Computed values

According to r2SCAN, Pd$_{8}$In$_{2}$Sb in C2/m has an ε$_{2}$^inter(0.5 eV) of 59, an ε$_{2}$^inter(0.75 eV) of 34, an ε$_{2}$^inter(1 eV) of 20, an ε$_{2}$^inter(1.25 eV) of 18, an ε$_{2}$^inter(1.5 eV) of 15 and an ε$_{2}$^inter(2 eV) of 13.
According to r2SCAN, MgRuCuZn in Pmmm has an ε$_{2}$^inter(0.5 eV) of 13, an ε$_{2}$^inter(0.75 eV) of 11, an ε$_{2}$^inter(1 eV) of 14, an ε$_{2}$^inter(1.25 eV) of 22, an ε$_{2}$^inter(1.5 eV) of 21 and an ε$_{2}$^inter(2 eV) of 19.
At the r2SCAN level, SrYPdSe$_{3}$ in Cmcm shows an ε$_{2}$^inter(0.5 eV) of 9.3, an ε$_{2}$^inter(0.75 eV) of 12, an ε$_{2}$^inter(1 eV) of 5.6, an ε$_{2}$^inter(1.25 eV) of 1.4, an ε$_{2}$^inter(1.5 eV) of 1.5 and an ε$_{2}$^inter(2 eV) of 1.6.
According to r2SCAN, Th$_{6}$TcIn$_{2}$ in P-62m has an ε$_{2}$^inter(0.5 eV) of 153, an ε$_{2}$^inter(0.75 eV) of 86, an ε$_{2}$^inter(1 eV) of 58, an ε$_{2}$^inter(1.25 eV) of 47, an ε$_{2}$^inter(1.5 eV) of 40 and an ε$_{2}$^inter(2 eV) of 26.
At the r2SCAN level, CaAg$_{3}$Au$_{2}$ in C2/m shows an ε$_{2}$^inter(0.5 eV) of 84, an ε$_{2}$^inter(0.75 eV) of 62, an ε$_{2}$^inter(1 eV) of 40, an ε$_{2}$^inter(1.25 eV) of 25, an ε$_{2}$^inter(1.5 eV) of 19 and an ε$_{2}$^inter(2 eV) of 9.5.
At the r2SCAN level, Zr$_{2}$Zn$_{3}$Al$_{3}$ in Pmmm shows an ε$_{2}$^inter(3 eV) of 16 and an ε$_{2}$^inter(5 eV) of 14.
According to r2SCAN, LuNiSi$_{2}$ in Cmcm has an ε$_{2}$^inter(0.5 eV) of 45, an ε$_{2}$^inter(0.75 eV) of 28, an ε$_{2}$^inter(1 eV) of 18, an ε$_{2}$^inter(1.25 eV) of 16, an ε$_{2}$^inter(1.5 eV) of 16 and an ε$_{2}$^inter(2 eV) of 16.
At the r2SCAN level, Hf$_{6}$NS in R-3 shows an ε$_{2}$^inter(0.5 eV) of 33, an ε$_{2}$^inter(0.75 eV) of 36, an ε$_{2}$^inter(1 eV) of 28, an ε$_{2}$^inter(1.25 eV) of 30, an ε$_{2}$^inter(1.5 eV) of 25 and an ε$_{2}$^inter(2 eV) of 19.
According to r2SCAN, BaMg2Ir in Cmcm has an ε$_{2}$^inter(3 eV) of 10 and an ε$_{2}$^inter(5 eV) of 3.4.
According to r2SCAN, LaIrAuSn$_{2}$ in P2$_{1}$/m has an ε$_{2}$^inter(0.5 eV) of 42, an ε$_{2}$^inter(0.75 eV) of 33, an ε$_{2}$^inter(1 eV) of 26, an ε$_{2}$^inter(1.25 eV) of 26, an ε$_{2}$^inter(1.5 eV) of 19 and an ε$_{2}$^inter(2 eV) of 13.
According to r2SCAN, YZnSi in P6$_{3}$/mmc has an ε$_{2}$^inter(0.5 eV) of 8.0, an ε$_{2}$^inter(0.75 eV) of 5.9, an ε$_{2}$^inter(1 eV) of 5.9, an ε$_{2}$^inter(1.25 eV) of 9.5, an ε$_{2}$^inter(1.5 eV) of 13 and an ε$_{2}$^inter(2 eV) of 16.
At the r2SCAN level, ScPtZnAl in F-43m shows an ε$_{2}$^inter(3 eV) of 11 and an ε$_{2}$^inter(5 eV) of 11.
According to r2SCAN, Mg$_{3}$Ag$_{4}$Al in I4/mmm has an ε$_{2}$^inter(3 eV) of 7.4 and an ε$_{2}$^inter(5 eV) of 2.2.
According to r2SCAN, LaGaAl in Pnma has an ε$_{2}$^inter(3 eV) of 17 and an ε$_{2}$^inter(5 eV) of 8.5.
At the r2SCAN level, RhPt2Ge3 in R-3c shows an ε$_{2}$^inter(0.5 eV) of 24, an ε$_{2}$^inter(0.75 eV) of 14, an ε$_{2}$^inter(1 eV) of 12, an ε$_{2}$^inter(1.25 eV) of 16, an ε$_{2}$^inter(1.5 eV) of 24 and an ε$_{2}$^inter(2 eV) of 13.
According to r2SCAN, YRh$_{2}$In in Fm-3m has an ε$_{2}$^inter(0.5 eV) of 60, an ε$_{2}$^inter(0.75 eV) of 51, an ε$_{2}$^inter(1 eV) of 44, an ε$_{2}$^inter(1.25 eV) of 38, an ε$_{2}$^inter(1.5 eV) of 26 and an ε$_{2}$^inter(2 eV) of 12.
According to r2SCAN, MnNi$_{2}$PdN in P4/mmm has an ε$_{2}$^inter(3 eV) of 12 and an ε$_{2}$^inter(5 eV) of 8.1.
According to r2SCAN, NbNi5Zn4 in P4/mmm has an ε$_{2}$^inter(0.5 eV) of 81, an ε$_{2}$^inter(0.75 eV) of 52, an ε$_{2}$^inter(1 eV) of 35, an ε$_{2}$^inter(1.25 eV) of 27, an ε$_{2}$^inter(1.5 eV) of 25 and an ε$_{2}$^inter(2 eV) of 17.
At the r2SCAN level, Li2ZnSi in P63/mmc shows an ε$_{2}$^inter(3 eV) of 24 and an ε$_{2}$^inter(5 eV) of 7.8.
According to r2SCAN, BaCu$_{2}$Ga in Pmmn has an ε$_{2}$^inter(0.5 eV) of 65, an ε$_{2}$^inter(0.75 eV) of 35, an ε$_{2}$^inter(1 eV) of 20, an ε$_{2}$^inter(1.25 eV) of 15, an ε$_{2}$^inter(1.5 eV) of 15 and an ε$_{2}$^inter(2 eV) of 14.
At the r2SCAN level, Y$_{4}$InSnN$_{2}$ in P-6m2 shows an ε$_{2}$^inter(0.5 eV) of 27, an ε$_{2}$^inter(0.75 eV) of 23, an ε$_{2}$^inter(1 eV) of 33, an ε$_{2}$^inter(1.25 eV) of 26, an ε$_{2}$^inter(1.5 eV) of 16 and an ε$_{2}$^inter(2 eV) of 11.
According to r2SCAN, TiMnRuRh in F-43m has an ε$_{2}$^inter(3 eV) of 28 and an ε$_{2}$^inter(5 eV) of 9.8.
At the r2SCAN level, Mg$_{2}$Cu$_{2}$Au$_{3}$ in Cmmm shows an ε$_{2}$^inter(3 eV) of 5.6 and an ε$_{2}$^inter(5 eV) of 4.3.
At the r2SCAN level, CaMgAgGa in F-43m shows an ε$_{2}$^inter(3 eV) of 6.0 and an ε$_{2}$^inter(5 eV) of 5.0.